First-principles data

Compound; Space group; Case; Method; Remark; Result
otherwise hydrogen-terminated Si(110) surface; -; band of the Si-H stretch of SiH bonded to three Si (one mode per cell) at the reacting site after the step Si2H6(g) → Si2H5* + H* (at two bonded surface atoms (bare Si and bare Si)), 1.3 nm² cell; rev-vdW-DF2; the product may have lower forms; ω_harm 2064 cm^-1
quartz (silica); P3₂21, #154; Hᵢ, charge +1, C1 symmetry, local vibrational mode: the 2nd highest of 2, a bend or wag of H across its bond to O; RPBE at r²SCAN's lattice; may depend on the cell's size and k-points; harmonic vibrational wavenumber 1273 cm^-1